First-principles data

Compound, Symmetry, Case, Method, Remark, Result
PbCO2Cl, C2/m, -, DFT-LDA, doubtful: it includes the strain energy of another functional's geometry, E_f -1.43 eV/atom
Cd1 Li1 P1 Se4, No. 82, -, mBJ, -, hole effective mass (harmonic mean over directions) 1.016 m_e
Ag1 Ca1 I1 Te1, No. 166, -, rVV10, -, bulk modulus B0 26 GPa
Cr-Pb compound Cr5Pb, No. 65, -, r2SCAN meta-GGA, doubtful: it relaxed to a cell whose proportions differ from the given one's by over 8%, bulk modulus B0 76 GPa
lithium ruthenium bromide (LiRuBr4), No. 82, -, SevenNet-0 (machine-learned potential), -, G_Hill 4.74 GPa; isotropic Young's modulus in the Voigt–Reuss–Hill (VRH) scheme 12.34 GPa; elastic constant C11 12.52 GPa; elastic constant C12 7.30 GPa; elastic constant C13 9.65 GPa; elastic constant C33 20.25 GPa
S2 Se4 Sn3, No. 8, +0.5% equibiaxial strain in (001), r2SCAN+D3(BJ), -, a-axis length 13.99 Å; b-axis lattice constant 3.791 Å; lattice parameter c 8.942 Å; ρ 5.349 g cm⁻³; mean NN distance 2.640 Å; minimum first-shell distance around S 2.579 Å
Pb4SnTe5, C2/m, -, r2SCAN meta-GGA, without LO-TO splitting, ω_max(Γ) 106 cm-1
Sr-Ca-Al compound Sr2CaAl, No. 123, -, r2SCAN meta-GGA, -, room-temperature resistivity 34.1 uOhm cm